DFT results

| Formula | Space group | System | measured | Method | Remark | Result |
|---|---|---|---|---|---|---|
| monoclinic Mg2Ni2Si3 | C2/m | - | - | GGA-PBEsol | - | cell volume per atom 14 A^3/atom |
| L12 FePt3 | - | ε_[111] = +1.6%, uniaxial | unstrained FePt3 (Cu3Au type, Pm-3m): ordered moment = 3.3 μB (for Fe, 0 K, saturation moment) | PBEsol+SOC | not the ground state | density of states within about 0.2 eV of the Fermi energy 1.146 states/eV per atom; maximum site-projected spin moment 3.220 Bohr magnetons; highest atom-resolved orbital moment mL in absolute value 0.080 Bohr magnetons |
| MgZnSiAl2 | I4mm | - | - | GGA-PBEsol | doubtful | RI at 193 nm 0.296 |
| La2Au6Al | P-3m1 | - | - | r2SCAN meta-GGA | - | C44 29.22 GPa; νH 0.390; longitudinal sound speed in the polycrystalline material 3.195 km s⁻¹; S-wave velocity of the polycrystalline material 1.357 km s⁻¹; Debye temperature from elastic constants 163.8 K |